Q: What does r2SCAN with semicore states give for a Zn atom (bonded to 4 O at 1.95 to 2.07 Å) in amorphous 2:1:2 indium-gallium-zinc oxide (defect-free, quenched sample 3) (remark: such values missed their lab check; a learned potential made the glass)?
A: The zinc-67 quadrupolar coupling C_Q is 27.7 MHz.

Q: What does HSE06 on r2SCAN geometries give for a Zn atom (bonded to 4 O; 3.24 Å from the defect) at interstitial H (charge -1; as a hydroxyl; nearest metals Zn at 2.5 Å, Zn at 2.5 Å, In at 2.6 Å, In at 2.9 Å and In at 3.0 Å) in amorphous 4:2:3 indium-gallium-zinc oxide (remark: such values missed their lab check; a learned potential made the glass; it may ionize in a larger cell; metals trap two of the electrons, and in HSE06 such forms are almost never as stable as charge +1)?
A: The zinc-67 quadrupolar coupling C_Q is -11.4 MHz.

Task: estimate the HSE06 on r2SCAN geometries result for a Zn atom (bonded to 4 O at 1.89 to 2.05 Å) in amorphous 2:1:1 indium-gallium-zinc oxide (defect-free, quenched sample 7) (remark: such values missed their lab check; a learned potential made the glass).
Answer: zinc-67 quadrupolar coupling C_Q 24.8 MHz

Q: What does HSE06 on r2SCAN geometries give for a Zn atom (bonded to 4 O; 2.36 Å from the defect) at interstitial H (charge +1; as a hydroxyl; nearest metals Zn at 2.4 Å, Zn at 2.5 Å, In at 2.6 Å, Ga at 2.9 Å and In at 3.0 Å) in amorphous InGaZnO4 (cooled at 3 K/ps) (remark: such values missed their lab check; a learned potential made the glass; includes a lasting rearrangement of the glass)?
A: The zinc-67 quadrupolar coupling C_Q is 24.9 MHz.

Task: estimate the HSE06 on r2SCAN geometries result for a Zn atom (bonded to 4 O at 1.86 to 2.17 Å) in amorphous In-Zn oxide (In:Zn = 2:1) (defect-free, quenched sample 2) (remark: such values missed their lab check; a learned potential made the glass).
Answer: zinc-67 quadrupolar coupling C_Q 43.7 MHz

Task: estimate the LAK on r2SCAN geometries result for a Zn atom (bonded to 4 O; 2.42 Å from the defect) at interstitial H (charge -1; as a hydroxyl; nearest metals Zn at 2.4 Å, Ga at 2.6 Å, Ga at 2.7 Å, Zn at 3.0 Å and Ga at 3.0 Å) in amorphous 1:1:2 indium-gallium-zinc oxide (remark: such values missed their lab check; a learned potential made the glass; metals trap two of the electrons, and in HSE06 such forms are almost never as stable as charge +1).
Answer: zinc-67 quadrupolar coupling C_Q 48.2 MHz

Task: estimate the r²SCAN result for a Zn atom (bonded to 4 O; 3.41 Å from the defect) at an O vacancy holding one H (charge +1; as H on metal; the missing O was bonded to 4 In; nearest metals In at 2.2 Å, In at 2.2 Å, In at 2.5 Å, In at 3.1 Å and Zn at 3.4 Å) in amorphous 10:1:1 indium-gallium-zinc oxide (remark: such values missed their lab check; a learned potential made the glass).
Answer: zinc-67 quadrupolar coupling C_Q -16.0 MHz and η (EFG) 0.83

Q: What does LAK on r2SCAN geometries give for a Zn atom (with a share of the trapped electrons; neighbours O at 2.00, 2.01 and 2.06 Å; nearest metal Ga at 2.56 Å; 1.79 Å from the defect) at an O vacancy (charge 0; the missing O was bonded to 1 Ga and 3 Zn; nearest metals Zn at 1.5 Å, Ga at 1.7 Å, Zn at 1.8 Å, Zn at 2.5 Å and Ga at 3.3 Å) in amorphous GaZnO_x (Ga/Zn = 1/1) (remark: such values missed their lab check; a learned potential made the glass; the sign means little, as η is near 1)?
A: The zinc-67 quadrupolar coupling C_Q is 16.1 MHz and the η (EFG) is 0.97.

Q: What does HSE06 on r2SCAN geometries give for a Zn atom (bonded to 4 O; 3.96 Å from the defect) at interstitial H (charge -1; as a hydroxyl; nearest metals In at 2.4 Å, Zn at 2.5 Å, Zn at 2.6 Å, Zn at 2.8 Å and Zn at 2.9 Å) in amorphous InZnO_x (In/Zn = 1/3) (remark: such values missed their lab check; a learned potential made the glass; it may ionize in a larger cell; metals trap two of the electrons, and in HSE06 such forms are almost never as stable as charge +1; includes a lasting rearrangement of the glass)?
A: The zinc-67 quadrupolar coupling C_Q is -29.1 MHz.

Q: What does r²SCAN give for a Zn atom (bonded to 3 O; to 4 O without the defect; 1.98 Å from the defect) at an O vacancy (charge 0; the missing O was bonded to 2 In and 2 Zn; nearest metals In at 1.8 Å, Zn at 2.0 Å, Zn at 2.1 Å, In at 2.4 Å and Zn at 3.2 Å) in amorphous 3:1:1 indium-gallium-zinc oxide (remark: such values missed their lab check; a learned potential made the glass)?
A: The zinc-67 quadrupolar coupling C_Q is 35.3 MHz and the η (EFG) is 0.58.

Task: estimate the HSE06 on r2SCAN geometries result for a Zn atom (bonded to 4 O; 3.40 Å from the defect) at an O vacancy (charge +2; the missing O was bonded to 3 Ga; nearest metals Ga at 2.5 Å, Ga at 2.7 Å, Ga at 3.3 Å, Zn at 3.3 Å and Zn at 3.4 Å) in amorphous In-Ga-Zn oxide (In:Ga:Zn = 1:2:1) (remark: such values missed their lab check; a learned potential made the glass; includes a lasting rearrangement of the glass).
Answer: zinc-67 quadrupolar coupling C_Q -32.4 MHz

Task: estimate the HSE06 on r2SCAN geometries result for a Zn atom (neighbours O at 1.92, 1.94, 1.97 and 2.03 Å; nearest metal Zn at 2.89 Å; 2.39 Å from the defect) at interstitial H (charge +1; as a hydroxyl; nearest metals Zn at 2.4 Å, Zn at 2.6 Å, In at 2.7 Å, In at 2.9 Å and Zn at 3.0 Å) in amorphous 5:1:6 indium-gallium-zinc oxide (remark: such values missed their lab check; a learned potential made the glass).
Answer: zinc-67 quadrupolar coupling C_Q 13.6 MHz and η (EFG) 0.76

Task: estimate the LAK on r2SCAN geometries result for a Zn atom (bonded to 4 O; 3.21 Å from the defect) at interstitial H (charge -1; as H on metal; nearest metals Zn at 1.6 Å, Zn at 1.8 Å, In at 2.6 Å, In at 2.8 Å and Zn at 3.2 Å) in amorphous InZnO_x (In/Zn = 1/1) (remark: such values missed their lab check; a learned potential made the glass; usually not the lowest form at this charge; includes a lasting rearrangement of the glass).
Answer: zinc-67 quadrupolar coupling C_Q 31.4 MHz

Q: What does HSE06 on r2SCAN geometries give for a Zn atom (bonded to 4 O; 2.53 Å from the defect) at an O vacancy holding one H (charge +1; as H on metal; the missing O was bonded to 1 In and 3 Zn; nearest metals Zn at 1.7 Å, Zn at 1.9 Å, In at 2.2 Å, Zn at 2.5 Å and Ga at 3.6 Å) in amorphous 1:1:4 indium-gallium-zinc oxide (remark: such values missed their lab check; a learned potential made the glass)?
A: The zinc-67 quadrupolar coupling C_Q is 26.9 MHz.

Task: estimate the r²SCAN result for a Zn atom (bonded to 4 O at 1.85 to 2.03 Å) in amorphous GaZnO_x (Ga/Zn = 1/5) (defect-free, quenched sample 1) (remark: such values missed their lab check; a learned potential made the glass).
Answer: zinc-67 quadrupolar coupling C_Q -24.1 MHz and η (EFG) 0.63

Task: estimate the r²SCAN result for a Zn atom (bonded to 4 O at 1.93 to 2.01 Å) in amorphous In-Ga-Zn oxide (In:Ga:Zn = 5:1:3) (defect-free, quenched sample 4) (remark: such values missed their lab check; a learned potential made the glass; the sign means little, as η is near 1).
Answer: zinc-67 quadrupolar coupling C_Q 13.1 MHz and η (EFG) 0.97

Task: estimate the LAK on r2SCAN geometries result for a Zn atom (neighbours O at 1.90, 1.93, 2.10 and 2.19 Å; nearest metal Zn at 2.66 Å; 3.9 Å from the defect) at interstitial H (charge +1; as a hydroxyl; nearest metals Zn at 2.5 Å, In at 2.5 Å, Zn at 2.8 Å, In at 2.8 Å and Zn at 2.8 Å) in amorphous 1:3:6 indium-gallium-zinc oxide (remark: such values missed their lab check; a learned potential made the glass).
Answer: zinc-67 quadrupolar coupling C_Q -32.9 MHz and η (EFG) 0.44

Q: What does HSE06 on r2SCAN geometries give for a Zn atom (bonded to 4 O at 1.96 to 2.04 Å) in amorphous 3:1:2 indium-gallium-zinc oxide (defect-free, quenched sample 4) (remark: such values missed their lab check; a learned potential made the glass)?
A: The zinc-67 quadrupolar coupling C_Q is 17.1 MHz.

Task: estimate the r²SCAN result for a Zn atom (bonded to 4 O; 3.38 Å from the defect) at an O vacancy (charge +2; the missing O was bonded to 2 In, 1 Ga and 1 Zn; nearest metals In at 2.4 Å, In at 2.5 Å, Zn at 2.6 Å, Ga at 2.8 Å and Zn at 2.9 Å) in amorphous 2:1:3 indium-gallium-zinc oxide (remark: such values missed their lab check; a learned potential made the glass).
Answer: zinc-67 quadrupolar coupling C_Q 21.2 MHz and η (EFG) 0.65

Task: estimate the r²SCAN result for a Zn atom (bonded to 5 O; 3.51 Å from the defect) at interstitial H (charge +1; as a hydroxyl; nearest metals Zn at 2.5 Å, In at 2.5 Å, In at 2.7 Å, In at 2.7 Å and In at 2.8 Å) in amorphous InZnO_x (In/Zn = 1/2) (remark: such values missed their lab check; a learned potential made the glass).
Answer: zinc-67 quadrupolar coupling C_Q 7.6 MHz and η (EFG) 0.53

Task: estimate the r2SCAN with semicore states result for a Zn atom (bonded to 4 O at 1.92 to 2.13 Å) (the higher in coupling of 2 such) in amorphous InZnO_x (In/Zn = 1/5) (defect-free, quenched sample 2) (remark: such values missed their lab check; a learned potential made the glass).
Answer: zinc-67 quadrupolar coupling C_Q 28.7 MHz

Task: estimate the r²SCAN result for a Zn atom (bonded to 4 O; 3.42 Å from the defect) at an O vacancy holding two H (charge +2; as one H on metal and a hydroxyl; the missing O was bonded to 2 Ga and 1 Zn; nearest metals Ga at 1.8 Å, Ga at 1.9 Å, Zn at 2.3 Å, Zn at 2.7 Å and Zn at 3.6 Å) in amorphous Ga-Zn oxide (Ga:Zn = 1:2) (remark: such values missed their lab check; a learned potential made the glass).
Answer: zinc-67 quadrupolar coupling C_Q -17.5 MHz and η (EFG) 0.42

Task: estimate the HSE06 on r2SCAN geometries result for a Zn atom (bonded to 5 O at 1.99 to 2.17 Å) in amorphous 1:4:1 indium-gallium-zinc oxide (defect-free, quenched sample 1) (remark: such values missed their lab check; a learned potential made the glass).
Answer: zinc-67 quadrupolar coupling C_Q 8.8 MHz

Task: estimate the HSE06 on r2SCAN geometries result for a Zn atom (bonded to 4 O at 1.89 to 2.03 Å) in amorphous 4:1:1 indium-gallium-zinc oxide (defect-free, quenched sample 2) (remark: such values missed their lab check; a learned potential made the glass).
Answer: zinc-67 quadrupolar coupling C_Q -21.6 MHz

Task: estimate the LAK on r2SCAN geometries result for a Zn atom (bonded to 4 O at 1.90 to 2.06 Å) in amorphous 1:3:2 indium-gallium-zinc oxide (defect-free, quenched sample 5) (remark: such values missed their lab check; a learned potential made the glass).
Answer: zinc-67 quadrupolar coupling C_Q -24.5 MHz